Computed values

At the r2SCAN+rVV10 level, the band of the symmetric C-H stretch of CH3 bonded to Si (one mode per cell) at the reacting site after the step SiH3CH3(g) → SiH2CH3* + H* (at the two atoms of one dimer (bare Si and bare Ge)) on clean Si(001)-2×1 (2.4 nm² cell) (remark: the product may have lower forms) shows a harmonic vibrational wavenumber ν̃ of 3010 1/cm, an anharmonic wavenumber estimated from a Morse potential of 2883 1/cm and a harmonic wavenumber ν̃ of the deuterated analogue (D instead of H) of 2161 1/cm.